First-principles data

With r2SCAN+SOC, we obtain for Li2ZnSnSe4 (Pc) a thermopower S (undoped, best-conducting direction, 900 K) of -715 μV/K, a Seebeck coeff. (intrinsic, 2nd most conductive direction, 900 K) of -287 μV/K and a Seebeck coeff. (intrinsic, 3rd most conductive direction, 900 K) of 317 μV/K.
Calculations on the interface of Al0.0625Ga0.9375N with In0.25Al0.75N, strained to GaN (10−10) with HSE06+SOC (remark: this method failed a lab check: barrier for holes) yield a hole barrier from Al0.0625Ga0.9375N into In0.25Al0.75N of 0.270 eV.
Calculations on BeGeAs2 (I-42d) with r2SCAN meta-GGA yield a single-axis rms displacement u_rms (Be, 298 K) of 0.091 Å, a single-axis rms displacement u_rms (Ge, 298 K) of 0.078 Å and a single-axis rms displacement u_rms (As, 298 K) of 0.077 Å.
Calculations on Ti8MnCu3 (P4/mmm) with r2SCAN+SOC yield a magneto-crystalline anisotropy energy density K_MCA of -0.023 MJ/m³ and a magnetic anisotropy ΔE of -0.027 meV per magnetic atom.
With GW (G0W0@r2SCAN), we obtain for Zr2NiRuBi2 (I-42d) a calculated direct gap E_g^dir of 0.92 eV, a calculated SOC-corrected band gap of 0.66 eV and a calculated spin-orbit-corrected direct band-gap energy of 0.90 eV.
With r2SCAN+U, we obtain for SrZnCr(PO4)2 (P-1) a Neel temperature of 6.4 K.
Calculations on Ca8IrBi2 (C2/m) with r2SCAN meta-GGA yield a Bader partial charge averaged over Ca sites of 1.13 e, a Bader partial charge averaged over Ir sites of -4.29 e and a Bader partial charge averaged over Bi sites of -2.37 e.
Calculations on half-Heusler TiPtGe (F-43m) with HSE06+SOC yield a ratio of electrical conductivity to relaxation time at 900 K without doping of 0.0015 ×10¹⁸ per Ω m s.
Calculations on an Au (111) coating on B-terminated TiB2 (0001) with r2SCAN+rVV10 yield an effective work of adhesion min(W_sep, 2γ_metal) of 2.83 J m⁻².
With r2SCAN meta-GGA, we obtain for the Mössbauer hyperfine parameters of 197Au in Sc4AuGeC (Cmcm) a quadrupole splitting (QS) at the Au site of 5.12 mm/s, an EFG V_zz (Au) of 48.1 ×10²¹ V/m² and a gold electric field gradient (EFG) asymmetry parameter of 0.14.
With r2SCAN+rVV10, we obtain for La6IrBr10 (P-1) an E_hull of 36 meV/atom, a crystal binding energy relative to isolated atoms of 4.77 eV atom⁻¹, a mass per unit volume of 5.04 g/cm³ and an energy of formation including the spin-orbit interaction of -1.954 eV atom⁻¹.
Calculations on Co2Pd2Pt5 (P-1) with r2SCAN meta-GGA yield a size of the Pd NMR quadrupolar coupling C_Q of 18.6 MHz and a highest zero-field quadrupole resonance frequency of the Pd nuclei of 5.39 MHz.
With r2SCAN meta-GGA, we obtain for the Ti(2p) photoemission peak of Al3TiN4 (Pm-3m) (reference: titanium, in space group 194) a binding energy relative to the Fermi level of 453.73 eV, a core-level ΔE_b of -0.07 eV and a final-state part of the XPS binding energy shift of -0.94 eV.
With r2SCAN meta-GGA, we obtain for SrB12H12 (P31c) (calculated at 300 K) a frequency at 50% cumulative lattice thermal conductivity of 52 cm^-1 and a frequency at 90% cumulative lattice thermal conductivity of 86 cm^-1.
Calculations on Ba3Au (P4/mmm) with r2SCAN meta-GGA yield an EFG V_zz (Au) of -1.38 ×10²¹ V/m², a gold electric field gradient (EFG) asymmetry parameter of 0.00, a size of the Au NMR quadrupolar coupling C_Q of 18.3 MHz and a highest zero-field quadrupole resonance frequency of the Au nuclei of 9.16 MHz.
With r2SCAN+rVV10, we obtain for Cmcm NiB(010) on I41md NbP(001) (remark: the work of separation and contact potential missed their lab checks) a work of separation W_sep of 2.25 J m⁻² and a contact potential difference of 0.53 eV.
Calculations on Mn2CrVSe6 (R3) with r2SCAN meta-GGA yield a single-axis rms displacement u_rms (Mn, 0 K) of 0.046 Å, a single-axis rms displacement u_rms (Cr, 0 K) of 0.044 Å, a single-axis rms displacement u_rms (V, 0 K) of 0.046 Å and a single-axis rms displacement u_rms (Se, 0 K) of 0.043 Å.
Calculations on ordered CdSnSb0.5As1.5 (C2) with GW (G0W0@HSE06) yield a calculated direct gap E_g^dir of 0.22 eV.
With r2SCAN with HSE06 band edges, we obtain for Li incorporated on the Mg sublattice in diopside-type CaMgGe2O6 (under the most favorable growth conditions for the defect) a defect formation enthalpy with the Fermi energy at midgap of 0.88 eV.
Calculations on Ti2CuAu (P4/mmm) with r2SCAN meta-GGA yield a Neel temperature of 164 K, a T_MF of 326 K and a paramagnetic Curie–Weiss temperature of 289 K.
Calculations on RbCuPdSe5 (P21/m) with r2SCAN+SOC (remark: The undoped crystal's own electrons and holes change the coefficient by 10 μV/K or more up to 10¹⁸ per cm³ at 900 K, and the second set's often at heavier doping and lower temperature too. Those values hang on the gap, and on giving electrons and holes the same relaxation time. r2SCAN usually makes a gap too narrow) yield an undoped Seebeck coefficient at 600 K of -35 μV/K and an undoped Seebeck coefficient at 900 K of -76 μV/K.
With HSE06 hybrid DFT, we obtain for Cd incorporated on the Si site in glassy Hf16.67Si16.67O66.67 (avg. over sites) (remark: this method missed its lab check; a learned potential made the glass; only 2 of 6 sites gave a value) a vertical charge transition level above the VBM, charge -1 to 0 of 0.18 eV and an E_c − E_vert(-1→0) of 5.71 eV.
With r2SCAN+SOC, we obtain for CoRhPt2 (P4/mmm) a Pt orbital moment for magnetization along the c axis of 0.054 μB, an orbital moment μ_L of Co for spins parallel to the a axis of 0.071 μB and an orbital moment μ_L of Rh for spins parallel to the a axis of 0.057 μB.
With r2SCAN+SOC, we obtain for Cr2NiPt9 (P4/mmm) a Ni orbital moment for magnetization along the c axis of 0.024 μB and an orbital moment μ_L of Ni for spins parallel to the a axis of 0.017 μB.
With HSE06 hybrid DFT, we obtain for N on the W site in WN2 (Fd-3m) (remark: From another starting structure this defect rearranged the whole cell, so a lower form exists, its energies are upper limits, and its levels may be wrong) a transition level ε(2+/3+) measured from the VBM of 1.18 eV and a transition level ε(2+/3+) measured down from the CBM of 0.19 eV.
Calculations on the Sn (101)/Bi2Se3 monolayer junction with r2SCAN+rVV10 with HSE06 band edges (remark: this method failed a lab check: a barrier's change between two contacts, against spectra) yield an electron barrier height of -0.892 eV.
With r2SCAN with HSE06 band edges, we obtain for W on Ta's site in BaTa2O6 (P-31m) (in the growth that favours it most) a defect formation enthalpy with the Fermi energy at midgap of -0.04 eV.
With r2SCAN meta-GGA, we obtain for In5Ga (Cmmm) an E_hull of 56 meV/atom.
With SCAN, we obtain for NaI (Fm-3m) a bulk modulus of 18 GPa. Experiment gives it a bulk modulus of 15.1 GPa (rocksalt, 293 K).
Calculations on BaRuV2O8 (C2/m) with r2SCAN meta-GGA yield a magnetic polarization J of 0.13 T.
Calculations on YFe3Co2 (P6/mmm) with r2SCAN+SOC yield a magneto-crystalline anisotropy energy density K_MCA of -0.87 MJ/m³ and a magnetic anisotropy ΔE of -0.095 meV per magnetic atom.
With r2SCAN meta-GGA, we obtain for GaPSeS3 (P1) an rms vibrational amplitude of Se in the a direction at 298 K of 0.098 Å, an rms displacement of Se along the b axis at 298 K of 0.122 Å, a √⟨u_c²⟩ of Se at 298 K of 0.137 Å, an rms vibrational amplitude of S in the a direction at 298 K of 0.112 Å, an rms displacement of S along the b axis at 298 K of 0.110 Å and a √⟨u_c²⟩ of S at 298 K of 0.111 Å.